Calculated properties

Task: estimate the LDA result for wurtzite MgSe.
Answer: cell volume per atom 25.9 Å³ per atom

Q: What does PBE give for orthorhombic ordered Ge0.8Si0.2 in Imma (biaxially strained by -1.5% in the (010) plane)?
A: The cell volume per atom is 22.7 Å³ per atom.

Task: estimate the r2SCAN result for rhombohedral Mg4Zn3O7 in R-3m.
Answer: lattice parameter along the a axis 2.993 angstrom, lattice parameter c 51.33 angstrom, crystallographic density D_x 5.072 g cm⁻³ and average nearest-neighbor distance 2.112 angstrom

Q: What does PET-OMat-S (machine-learned potential) give for tetragonal MnCoPt3Pd3 in P-4m2 (-3.6% strain applied along the [001] axis)?
A: The cell volume per atom is 14.7 Å³ per atom.

Q: What does GW (G₀W₀@PBE) give for TiSiC2 in P3m1?
A: The calculated minimum direct energy gap is 1.682 eV.

Task: estimate the revPBE result for an ultrathin sheet of TiSTe (-0.75% in-plane uniaxial strain perpendicular to the shortest lattice vector).
Answer: electron work function 4.97 eV

Q: What does PET-OMat-S (machine-learned potential) give for hexagonal LiCd2 in P6/mmm?
A: The Hill-averaged shear modulus G_H is 12.00 GPa, the isotropic Young's modulus in the Voigt–Reuss–Hill (VRH) scheme is 32.49 GPa, the C11 is 74.08 GPa, the C12 is 41.74 GPa, the C13 is 9.52 GPa and the C33 is 69.12 GPa.

Task: estimate the revPBE result for SiGe in P-3m1.
Answer: cell volume per atom 22.4 Å³ per atom